DFT results

Crystal; Case; Method; Remark; (-/0) thermodynamic transition level above the valence band edge [eV]; (-/0) thermodynamic transition level below the conduction band edge [eV]
zinc-blende SiGe; complex of substitutional P on the Si site and a Si monovacancy (PSi–VSi), ordered alloy; HSE06; "P_Si–v_Si(-1) can rearrange into a lower defect; P_Si–v_Si can rearrange into a lower defect"; 0.52; 0.58